Ba2 F6 Hf2 K2 Mg1 O5 (space group P4/nmm, no. 129) by r2SCAN+rVV10 => smallest separation ΔE$_{min}$ to the next band for near-edge hole states 0.00 eV, smallest principal effective mass of holes 1.15 m0, energy separation between the VBM and the opposite-spin valence band edge 0.00 eV, splitting between the top two valence bands at the VBM 0.00 eV